IrRhGe2(101) surface in Pmn21 by RPBE → adsorption energy of atomic hydrogen at the GGA-RPBE level -0.35 eV, adsorption energy of atomic sulfur at the GGA-RPBE level -0.76 eV, ΔE_H* − ΔE_S* (RPBE) 0.42 eV